First-principles data

According to DFT-r2SCAN, RhNaSe₂ in R-3m, No. 166 has a reciprocal of the direction-averaged inverse hole effective mass of 1.632 m_0.
According to DFT-PBEsol, EuLiTeF in P4/nmm (remark: doubtful) has a reciprocal of the direction-averaged inverse hole effective mass of 7.198 m_0.
At the DFT-r2SCAN level, Ga₂Se₂Te in I4₁md, No. 109 shows a reciprocal of the direction-averaged inverse hole effective mass of 0.483 m_0 and a median of the optical transition energies of 5.201 eV.
At the AK13 level, AlGaN2 in P3m1 (1 + 1 superlattice) shows a reciprocal of the direction-averaged inverse hole effective mass of 0.771 m_0.